Computed values

TbIrBe2Si (space group I4mm) by PBE (remark: 4f moments left out) -> net magnetic moment 0.00 μB/atom
FrTaCl6 (space group C2/c) by rev-vdW-DF2 -> formation energy -1.75 eV/atom
RbCo2F7 (space group I41/amd) by r2SCAN -> largest atomic moment 2.97 μB, magnetisation 0.00 T, lead of parallel spins over the best other order -39 meV per magnetic atom
Li7B6 (space group P-6m2) by PBE -> net magnetic moment 0.00 μB/atom
CsHfF5 (space group Pnma) by DD-r2SCANH with spin-orbit coupling -> calculated band gap 12.89 eV
CaRu2P2 (space group I4/mmm) by r2SCAN -> density 6.24 g/cm³, cohesive energy 5.32 eV/atom, states at Fermi level 0.25 per eV per atom
Nb9Ru7 (space group Pm-3m) by PBE -> bulk modulus 227 GPa
Sr3Fe2O5 (space group Cmmm) by r2SCAN linear response -> magnon bandwidth by linear response 69 meV, Curie-Weiss temperature by linear response -401 K, magnon speed by linear response 31.4 km/s, mean-field Néel temperature by linear response 497 K
KBiTc2O6 (space group R3) by HSE06 -> calculated band gap 2.22 eV
Mn3Sb4 (space group C2/m) by PBE -> net magnetic moment 1.15 μB/atom
K2Ti5O8N2 (space group C2/m) by r2SCAN+rVV10 -> density 3.68 g/cm³, cohesive energy 6.21 eV/atom
Nb2Ni6Be9Ga2 (space group R-3m) by r2SCAN -> volume 10.3 Å³/atom
GaIrI6 (space group F222) by r2SCAN+D4 -> density 6.13 g/cm³, energy above competing phases 42 meV/atom
MgSiN2 (space group R-3m) by HSE06 -> calculated band gap 5.79 eV; vs expt.: MgSiN2 (Pna21): band gap 5.6 eV (X-ray emission and absorption)
Cs3Au(N3)2 (space group P4/nbm) by r2SCAN+rVV10 -> density 4.65 g/cm³, energy above competing phases 15 meV/atom, cohesive energy 3.75 eV/atom
Li4GeO4 (space group Cmcm) by r2SCAN+rVV10 -> net magnetic moment 0.00 μB/atom
HfPt8 (space group I4/mmm) by r2SCAN -> net magnetic moment 0.00 μB/atom
Sr2NiIrO6 (space group C2/m) by r2SCAN+U -> largest atomic moment 1.69 μB, magnetisation 0.00 T, lead of parallel spins over the best other order -13 meV per magnetic atom
Tl3Mo2F9 (space group R3m) by r2SCAN+U -> density 6.48 g/cm³, energy above competing phases 63 meV/atom
Rh2IrSb3Te3 (space group P21) by r2SCAN -> net magnetic moment 0.00 μB/atom
MoBO3 (space group R-3c) by r2SCAN -> volume 10.0 Å³/atom
GeReO4 (space group P2/c) by r2SCAN -> formation energy -1.64 eV/atom
CdMn3O4 (space group I-42m) by r2SCAN+U -> formation energy -1.77 eV/atom
AgFe3O6 (space group P63/mcm) by r2SCAN+U -> density 4.67 g/cm³, energy above competing phases 202 meV/atom